Simulation summary

1. ZnIrCoHf (F-43m, No. 216): r²SCAN DOS at the Fermi level (SOC included) 0.31 per eV per atom, spin-orbit-corrected cohesive energy E_coh 5.16 eV per atom
2. Zn4Pd2Sr3 (C2/m, No. 12): r²SCAN Pd–Zn nearest-neighbor distance 2.54 angstrom, Sr–Zn nearest-neighbor distance 3.29 angstrom, Sr–Pd nearest-neighbor distance 3.31 angstrom